[RPBE on r2SCAN geometries] cubic OsAl (space group Pm-3m, No. 221), K diffusion via vacancies, on Os's site, paired with a vacancy of Os, rich limits set by the pure elements or spontaneous vacancies, ignoring other compounds (remark: the same calculation in r2SCAN missed its lab check; an upper bound; diffusion in real samples may be far faster): Q with thermal equilibrium vacancies (Os-rich limit) = 3.53 eV, Q with thermal equilibrium vacancies (Al-rich limit) = 2.80 eV
[DFT (r2SCAN)] cubic ScAl (space group Pm-3m, No. 221), Ni diffusion via vacancies, on Sc's site, paired with a vacancy of Sc, rich limits set by the pure elements or spontaneous vacancies, ignoring other compounds (remark: this method missed its lab check; the whole cell distorts, so it may depend on the cell's size; may not be converged with the cell's size; an upper bound; diffusion in real samples may be far faster): Q with thermal equilibrium vacancies (Sc-rich limit) = 2.98 eV, Q with thermal equilibrium vacancies (Al-rich limit) = 1.99 eV